Calculations on the (103) surface of TbNi2Ge2 (space group I4/mmm) with RPBE yield an E_ad of O using RPBE of -0.80 eV, an E_ad of C using RPBE of 2.69 eV and a RPBE adsorption energy difference E_ads(C) − E_ads(O) of 3.49 eV.
With RPBE, we obtain for the (111) surface of Cr23C6-type Fe23B6 (space group Fm-3m) an E_ad of O using RPBE of -0.72 eV.
Calculations on the (0001) surface of Ni10Cu8O (space group P-3m1) (slab: large) with RPBE yield an E_ad of O using RPBE of 2.23 eV, a RPBE adsorption energy of OH of 1.13 eV and a ΔE(*O) − ΔE(*OH) (GGA-RPBE) of 1.10 eV.
With RPBE, we obtain for the (0001) surface of NiPt4Cu (space group P3m1) (slab: large) an E_ad of O using RPBE of 1.73 eV, a RPBE adsorption energy of OH of 1.07 eV and a ΔE(*O) − ΔE(*OH) (GGA-RPBE) of 0.66 eV.
Calculations on Cu₃SeBr₂(010) (space group Imm2) (slab: large) with RPBE (remark: relaxed again to a volume 10% larger than its try's) yield an E_ad of O using RPBE of 2.36 eV, a RPBE adsorption energy of OOH of 4.44 eV and a ΔE(*O) − ΔE(*OOH) (GGA-RPBE) of -2.08 eV.
With RPBE, we obtain for L12 hafnium trialuminide(111) (space group Pm3̄m) an E_ad of O using RPBE of -1.43 eV.
With RPBE, we obtain for K2MgAu9 (space group Pmmm) (remark: +1.76 eV on another face) an E_ad of O using RPBE of 1.25 eV.
With RPBE, we obtain for Rb₂Ag₂PdTe₃(001) (space group P2₁/m) (remark: relaxed again to a volume 18% larger than its try's) an E_ad of O using RPBE of 1.53 eV.
With RPBE, we obtain for the (100) surface of Cr3Te4 (space group I-43m) an E_ad of O using RPBE of 0.64 eV, a RPBE adsorption energy of CO of -0.59 eV and a ΔE(*O) − ΔE(*CO) (GGA-RPBE) of 1.23 eV.
With RPBE, we obtain for Sc₂Ti₆N₇(100) (space group Fm3̄m) an E_ad of O using RPBE of -2.16 eV.
With RPBE, we obtain for WC-type chromium monocarbide(112̄1) an E_ad of O using RPBE of -1.12 eV, an E_ad of N using RPBE of -0.84 eV and a RPBE adsorption energy difference E_ads(N) − E_ads(O) of 0.28 eV.
With RPBE, we obtain for KIr₂B₂(001) (space group I4/mmm) an E_ad of O using RPBE of -1.31 eV, a RPBE adsorption energy of CO of -0.70 eV and a ΔE(*O) − ΔE(*CO) (GGA-RPBE) of -0.61 eV.
With RPBE, we obtain for the (101) surface of Ti4PdZnGa10 (space group P4/mmm) an E_ad of O using RPBE of -0.78 eV, a RPBE adsorption energy of CO of -1.25 eV and a ΔE(*O) − ΔE(*CO) (GGA-RPBE) of 0.47 eV.
With RPBE, we obtain for Pd₃Se₂(101̄1) (space group R32) an E_ad of O using RPBE of 2.20 eV, a RPBE adsorption energy of OOH of 4.24 eV and a ΔE(*O) − ΔE(*OOH) (GGA-RPBE) of -2.05 eV.
With RPBE, we obtain for iron monoboride(112̄1) (space group P6̄m2) an E_ad of O using RPBE of -1.08 eV.
Calculations on the (102) surface of LiCu5As2Se8 (space group P-4) with RPBE yield an E_ad of O using RPBE of 1.68 eV.